Computed values

rev-vdW-DF2 predicts that Al-terminated Ni2Al3(10-11) with an adlayer of O atoms (1.21 nm² surface supercell) (remark: not checked against measurements; the surface itself rearranges; lies above a mixture of thinner and denser layers in rev-vdW-DF2) has an E_form per adsorbate (mean, 8.3 nm⁻², O2(g) reference) of -4.41 eV and an E_form per adsorbate (mean, 10.8 nm⁻², O2(g) reference) of -4.38 eV.